When MgZn₅S₆ [C222, #21] (lattice fixed to that of MgCd₅S₆) is calculated with PBEsol, the bulk elastic modulus is 25 GPa.
We ran PBEsol on LiY2RuO6 [C2/m] (at 5 GPa) and found that its magnetic moment is 0.30 μ_B/atom.